{"formula": "SrCa₂SSe₂", "sg": "Immm", "xc": "PBEsol", "hole mass (harmonic mean over directions) [m_e]": 0.445, "shear modulus (Hill average) [GPa]": 34.23, "Young's modulus (Hill average) [GPa]": 84.28, "Poisson's ratio (Hill average)": 0.231, "longitudinal speed of sound in a polycrystal [km/s]": 5.042}
{"formula": "In₂Ga₂AlAs₄P", "sg": "Cm", "xc": "PBEsol", "hole mass (harmonic mean over directions) [m_e]": 0.085, "shear modulus (Hill average) [GPa]": 35.97, "Young's modulus (Hill average) [GPa]": 91.32, "highest zone-centre vibration of the computed cell [cm⁻¹]": 348.6, "energy of mixing from In2Ga2AlP5 and In2Ga2AlAs5 in the Imm2 structure [meV/atom]": 7.175, "Poisson's ratio (Hill average)": 0.269}
{"formula": "CdZnSi2Sb3P", "sg": "P1", "xc": "r²SCAN", "hole mass (harmonic mean over directions) [m_e]": 0.157, "energy of mixing from CdZnSi2P4 and CdZnSi2Sb4 in the I-4 structure [meV/atom]": 28.63}
{"formula": "SrZn₂P₂ (strontium zinc phosphide)", "sg": "I4/mmm", "xc": "r²SCAN", "hole mass (harmonic mean over directions) [m_e]": 0.331}
{"formula": "HfTi₂SiO₈", "sg": "Cmm2", "xc": "LDA", "hole mass (harmonic mean over directions) [m_e]": 2.151}
{"formula": "KTlS (potassium thallium sulfide)", "sg": "P3m1", "xc": "HLE17", "hole mass (harmonic mean over directions) [m_e]": 1.560}
{"formula": "B₄AsP₃", "sg": "P6₃mc", "xc": "LDA", "hole mass (harmonic mean over directions) [m_e]": 0.354}
{"formula": "KLi₂VSe₄ (potassium lithium vanadium selenide)", "sg": "I4̄2m", "xc": "HSE06", "hole mass (harmonic mean over directions) [m_e]": 1.190}